Computed values

| crystal | symmetry | case | method | maximum host-atom displacement [angstrom] |
|---|---|---|---|---|
| Au2IrSc | No. 123 | neutral H interstitial (H_{i}), 32-atom cell | DFT-r2SCAN | 0.125 |
| Al6N3P2As | No. 6 | neutral Al vacancy (VAl) (site 6 of 6), 24-atom cell | DFT-r2SCAN | 0.502 |